Simulation summary

Task: estimate the DFT (r2SCAN) result for Y$_2$Ni$_3$PdSi$_4$ (P$\bar{4}$m2).
Answer: absorption of a small sphere in water (400 to 700 nm) 19 μm²/μm³ and absorption of a small sphere in water (700 to 1350 nm) 7.3 μm²/μm³

Task: estimate the DFT (r2SCAN) result for HfTiMn2 (P4/mmm).
Answer: absorption of a small sphere in water (400 to 700 nm) 17 μm²/μm³ and absorption of a small sphere in water (700 to 1350 nm) 8.6 μm²/μm³

Q: What does DFT (r2SCAN) give for Mo$_3$B$_2$ (Immm)?
A: The absorption of a small sphere in water (400 to 700 nm) is 11 μm²/μm³ and the absorption of a small sphere in water (700 to 1350 nm) is 4.0 μm²/μm³.

Task: estimate the DFT (r2SCAN) result for Mg$_8$Au$_2$Ge (Immm).
Answer: absorption of a small sphere in water (400 to 700 nm) 10 μm²/μm³ and absorption of a small sphere in water (700 to 1350 nm) 5.3 μm²/μm³

Q: What does DFT (r2SCAN) give for Sc$_2$Se (P$\bar{3}$m1)?
A: The absorption of a small sphere in water (400 to 700 nm) is 19 μm²/μm³ and the absorption of a small sphere in water (700 to 1350 nm) is 8.3 μm²/μm³.

Q: What does DFT (r2SCAN) give for TiPd$_5$Au$_4$ (C2/m)?
A: The absorption of a small sphere in water (400 to 700 nm) is 14 μm²/μm³ and the absorption of a small sphere in water (700 to 1350 nm) is 2.9 μm²/μm³.

Q: What does DFT (r2SCAN) give for Cs$_4$Au$_3$Tl (Pmm2)?
A: The absorption of a small sphere in water (400 to 700 nm) is 14 μm²/μm³ and the absorption of a small sphere in water (700 to 1350 nm) is 10 μm²/μm³.

Q: What does DFT (r2SCAN) give for ScMgZn$_2$ (Fm$\bar{3}$m)?
A: The absorption of a small sphere in water (400 to 700 nm) is 16 μm²/μm³ and the absorption of a small sphere in water (700 to 1350 nm) is 6.0 μm²/μm³.

Task: estimate the DFT (r2SCAN) result for Cu$_5$AgAu$_4$ (Pmmm).
Answer: absorption of a small sphere in water (400 to 700 nm) 31 μm²/μm³ and absorption of a small sphere in water (700 to 1350 nm) 1.2 μm²/μm³

Task: estimate the DFT (r2SCAN) result for Y3PdAl3Ge2 (P-62m).
Answer: absorption of a small sphere in water (400 to 700 nm) 11 μm²/μm³ and absorption of a small sphere in water (700 to 1350 nm) 4.2 μm²/μm³

Q: What does DFT (r2SCAN) give for Mn$_2$RuGe (F$\bar{4}$3m)?
A: The absorption of a small sphere in water (400 to 700 nm) is 11 μm²/μm³ and the absorption of a small sphere in water (700 to 1350 nm) is 4.9 μm²/μm³.

Q: What does DFT (r2SCAN) give for Ca$_3$Pd$_2$Au$_2$ (C2/m)?
A: The absorption of a small sphere in water (400 to 700 nm) is 29 μm²/μm³ and the absorption of a small sphere in water (700 to 1350 nm) is 8.6 μm²/μm³.

Task: estimate the DFT (r2SCAN) result for filled skutterudite BaRu$_4$As$_{12}$.
Answer: absorption of a small sphere in water (400 to 700 nm) 4.5 μm²/μm³ and absorption of a small sphere in water (700 to 1350 nm) 4.0 μm²/μm³

Q: What does DFT (r2SCAN) give for Lu$_2$AlSi$_2$ (Immm)?
A: The absorption of a small sphere in water (400 to 700 nm) is 12 μm²/μm³ and the absorption of a small sphere in water (700 to 1350 nm) is 5.0 μm²/μm³.

Q: What does DFT (r2SCAN) give for BaCuF$_6$ (R$\bar{3}$m)?
A: The absorption of a small sphere in water (400 to 700 nm) is 11 μm²/μm³ and the absorption of a small sphere in water (700 to 1350 nm) is 3.4 μm²/μm³.

Task: estimate the DFT (r2SCAN) result for Pd$_3$Ag (I4/mmm).
Answer: absorption of a small sphere in water (400 to 700 nm) 18 μm²/μm³ and absorption of a small sphere in water (700 to 1350 nm) 3.8 μm²/μm³

Task: estimate the DFT (r2SCAN) result for Y2ZnIn3 (Fmmm).
Answer: absorption of a small sphere in water (400 to 700 nm) 13 μm²/μm³ and absorption of a small sphere in water (700 to 1350 nm) 5.5 μm²/μm³

Task: estimate the r²SCAN+rVV10 result for AuGeTe3 (C2/m).
Answer: absorption of a small sphere in water (400 to 700 nm) 15 μm²/μm³ and absorption of a small sphere in water (700 to 1350 nm) 4.9 μm²/μm³

Q: What does DFT (r2SCAN) give for YMg$_6$Hf (Cmmm)?
A: The absorption of a small sphere in water (400 to 700 nm) is 19 μm²/μm³ and the absorption of a small sphere in water (700 to 1350 nm) is 5.3 μm²/μm³.

Task: estimate the DFT (r2SCAN) result for Rh$_2$TaSi (Cmcm).
Answer: absorption of a small sphere in water (400 to 700 nm) 9.8 μm²/μm³ and absorption of a small sphere in water (700 to 1350 nm) 3.2 μm²/μm³

Task: estimate the DFT (r2SCAN) result for HfAgZn (P4/nmm).
Answer: absorption of a small sphere in water (400 to 700 nm) 14 μm²/μm³ and absorption of a small sphere in water (700 to 1350 nm) 4.5 μm²/μm³

Q: What does DFT (r2SCAN) give for InGa$_8$ (I4/mmm)?
A: The absorption of a small sphere in water (400 to 700 nm) is 2.1 μm²/μm³ and the absorption of a small sphere in water (700 to 1350 nm) is 0.75 μm²/μm³.

Q: What does DFT (r2SCAN) give for Ni4GaB (Immm)?
A: The absorption of a small sphere in water (400 to 700 nm) is 24 μm²/μm³ and the absorption of a small sphere in water (700 to 1350 nm) is 4.6 μm²/μm³.

Task: estimate the DFT (r2SCAN) result for ScTiGe (I4/mmm).
Answer: absorption of a small sphere in water (400 to 700 nm) 15 μm²/μm³ and absorption of a small sphere in water (700 to 1350 nm) 5.5 μm²/μm³

Task: estimate the DFT (r2SCAN) result for YPd$_2$Ga$_5$ (Immm).
Answer: absorption of a small sphere in water (400 to 700 nm) 13 μm²/μm³ and absorption of a small sphere in water (700 to 1350 nm) 4.5 μm²/μm³

Task: estimate the DFT (r2SCAN) result for Sc3NiRh2In3 (P-62m).
Answer: absorption of a small sphere in water (400 to 700 nm) 15 μm²/μm³ and absorption of a small sphere in water (700 to 1350 nm) 6.7 μm²/μm³

Task: estimate the r²SCAN+rVV10 result for La$_3$P$_2$Te (Immm).
Answer: absorption of a small sphere in water (400 to 700 nm) 8.2 μm²/μm³ and absorption of a small sphere in water (700 to 1350 nm) 13 μm²/μm³

Task: estimate the DFT (r2SCAN) result for Ir$_2$B (P6$_3$/mmc).
Answer: absorption of a small sphere in water (400 to 700 nm) 14 μm²/μm³ and absorption of a small sphere in water (700 to 1350 nm) 4.8 μm²/μm³

Task: estimate the DFT (r2SCAN) result for LaCoNi (P-6m2).
Answer: absorption of a small sphere in water (400 to 700 nm) 13 μm²/μm³ and absorption of a small sphere in water (700 to 1350 nm) 3.9 μm²/μm³

Task: estimate the DFT (r2SCAN) result for tau-boride Ni$_{20}$Al$_3$B$_6$.
Answer: absorption of a small sphere in water (400 to 700 nm) 18 μm²/μm³ and absorption of a small sphere in water (700 to 1350 nm) 4.8 μm²/μm³

Q: What does DFT (r2SCAN) give for Dy$_2$Ni$_{12}$P$_7$ (P$\bar{6}$)?
A: The absorption of a small sphere in water (400 to 700 nm) is 18 μm²/μm³ and the absorption of a small sphere in water (700 to 1350 nm) is 6.3 μm²/μm³.

Task: estimate the DFT (r2SCAN) result for YAgAl3 (I-4m2).
Answer: absorption of a small sphere in water (400 to 700 nm) 11 μm²/μm³ and absorption of a small sphere in water (700 to 1350 nm) 5.2 μm²/μm³